Computed values

Ba2ZrTiO6 (Fm-3m) was studied in AM05 (remark: doubtful: it includes the strain energy of another functional's geometry), where its E$_f$ equals -3.35 eV per atom.

Experiment gives unstrained PbS (halite, Fm-3m) an electron mass of 0.16 m_e. Within PW91, rock-salt PbS (+2.4% uniaxial deformation along [001]) is found to have an electron effective mass of 0.16 mₑ.

Within r2SCAN meta-GGA, Pt1 Ru9 (P$\bar{6}$m2) ((10$\bar{1}$0) plane strained biaxially by -1%) (remark: doubtful) is found to have an E$_{strain}$ of 5.709 meV per atom.

F6 Ni1 Zr1 (Fm$\bar{3}$m) was studied in DFT (PBEsol), where its crystal density equals 3.465 g cm⁻³, its mean nearest-neighbour distance equals 1.981 Å, its unit cell dimension a equals 7.968 Å and its mean Ni-site bond distance (CN = 6) equals 1.977 Å.

Ga1 In1 N8 Sc2 Y4 (Cm) ((001) plane strained biaxially by -1.2%) was studied in DFT (PBEsol), where its unit cell dimension a equals 21.51 Å, its b-axis length equals 3.264 Å, its unit-cell edge length c equals 5.784 Å, its crystal density equals 6.109 g cm⁻³, its mean nearest-neighbour distance equals 2.258 Å and its smallest first-neighbour distance of gallium equals 2.174 Å.

Within MACE-MPA-0 (machine-learned potential), Co1 Ru1 (Cmmm) is found to have an E$_f$ of 0.39 eV per atom.

Ni4 Pd1 Pt3 Si8 (Pm) was studied in DFT (PBEsol), where its mean Pd-site bond distance (CN = 10) equals 2.617 Å.

In experiments on unstrained AlSb (F-43m), the electronic permittivity is 10.24 (300 K). wurtzite AlSb (P63mc) (+1% biaxial strain in the (11-20) plane, other dimensions held) was studied in DFT (PBEsol) (remark: doubtful), where its average ε$_∞$ equals 11.88.